At the GGA-PBEsol level, Al6PAs5 (C222) shows a CBM effective mass of 0.30 mₑ.

According to SevenNet-0 (machine-learned potential), Ba3In2O5Se (P4/mmm) has a volume of 20 Å³/atom.

At the AM05 level, tetragonal ZnPd<sub>5</sub>As (P4/mmm) shows a near-Fermi-level density of states (DOS, window half-width ≈ 0.2 eV) of 0.412 states/eV per atom.

At the PET-MAD-S 1.6 (machine-learned potential) level, tetragonal PtAg<sub>2</sub>Zn<sub>3</sub> (P4/mmm) shows a modulus of rigidity (Hill average) of 35.82 GPa, a Young's modulus (Voigt–Reuss–Hill average) of 96.19 GPa, a stiffness matrix element C11 of 163.3 GPa, a stiffness matrix element C12 of 75.11 GPa, a stiffness matrix element C13 of 89.47 GPa and a stiffness matrix element C33 of 104.2 GPa.